First-principles data

| Crystal | Symmetry | System | Theory | Remark | Result |
|---|---|---|---|---|---|
| C | Fd$\bar{3}$m, #227 | nitrogen substitutional next to an aluminum substitutional (NC–AlC), charge +1, spin 1/2, about Cs symmetry, nucleus: C with 4 C at 1.52 to 1.55 Å, 2.36 Å from the atom with the most spin, mean of 2 alike, the higher in isotropic coupling's size of 2 such | PBEsol on HSE06 geometries | probably depends on the cell's size | isotropic ¹³C hyperfine coupling constant 5.35 MHz; b(¹³C) (where A∥ = a + 2b) 2.80 MHz; site spin magnetisation (Voronoi-cell integration) 0.019 electrons |
| H/Si$_{0.5}$Ge$_{0.5}$(100)-(2×1) (one H per dimer atom) + 19.6 O(ads) per nm² | - | 1.23 nm² slab cell | r²SCAN+rVV10 | a rebuilt layer, which a real surface needn't reach; from a provisional projection; one random arrangement of the alloy | mean ICOHP before the modification step for the back bonds to germanium that remain intact, at a lifted surface germanium atom bonded to 1 of the added oxygen atoms -5.21 eV; average ICOHP of the intact back bonds to Ge after modification, for a lifted surface Ge atom bonded to 1 added O -2.93 eV |
| second transition state in the aqueous cleavage of the Zr-O bond of Zr(OH)3-OZr(OH)3 (a cluster model of ZrO2) by oxalic acid | - | 3 further explicit waters, etchant at 1 mol/L, a path on which the metal first binds the new group; at this point: Zr-O forms | ωB97M-V/SMD//B3LYP-D4 | - | WBI of the Zr–O bond to the leaving group 0.51; net atomic charge of the zirconium centre from intrinsic atomic orbitals 1.77 e; leaving-oxygen IAO charge -0.81 e; forming-bond Zr–O Wiberg index 0.06 |
| monoclinic O$_{2}$Zr | P2$_{1}$/c, #14 | substitutional ruthenium on the zirconium site (RuZr), charge state +1, total spin 3/2, approximate point group C1 | HSE06 hybrid DFT | - | total oxygen spin population 0.81 electrons; total ruthenium spin population 2.15 electrons; total zirconium spin population 0.03 electrons |
| cassiterite (O$_{2}$Sn) | - | substitutional niobium on the tin site next to substitutional aluminum on the tin site (NbSn–AlSn), charge +1, spin 1/2, about Cs symmetry, nucleus: Nb with 6 O at 1.89 to 2.08 Å, part of the defect, 4.69 Å from the atom with the most spin | DD-PBE0 on HSE06 geometries | - | site spin magnetisation (Voronoi-cell integration) 0.000 electrons |
| ordered Hf$_{0.5}$Zr$_{0.5}$O$_{2}$ | Pc, #7 | substitutional tantalum on the hafnium site next to substitutional aluminum on the hafnium site (TaHf–AlHf), alloy with ordered site occupancies, energetically preferred defect structure taken separately for each charge | DD-r²SCAN | not checked against measurements | E(0/+) - E$_{VBM}$ 1.33 eV; linear pressure coefficient of ε(+1/0) − E$_{VBM}$ -3 meV/GPa; d[E$_{C}$ − ε(+1/0)]/dP 16 meV/GPa |
| low quartz (O$_{2}$Si) | - | substitutional rhenium on the silicon site (ReSi), charge 0, spin 1/2, about C2 symmetry, nucleus: O with 2 Si at 1.61 Å, 4.25 Å from the atom with the most spin, mean of 2 alike | DD-PBE0 on HSE06 geometries | - | isotropic ¹⁷O hyperfine constant A$_{iso}$ -0.50 MHz; A$_{dip}$(¹⁷O) (A∥ = A$_{iso}$ + 2A_dip) -0.21 MHz; electric quadrupole interaction constant eQV_zz/h of O-17 -5.60 MHz; site spin magnetisation (Voronoi-cell integration) 0.001 electrons |
| V_O with added S near the a-SiO$_{2}$/a-InGaZnO$_{4}$ interface | - | a-SiO$_{2}$ side of interface 1, d = 0.3 Å | TASK | one site in one model; a metastable level in HSE06; includes a wider rearrangement of the stack; its depth differs with its charge; the same calculation in HSE06 missed its lab check | E$_{t}$ − E$_{v}$ (+2/+1), a-InGaZnO$_{4}$ 1.02 eV |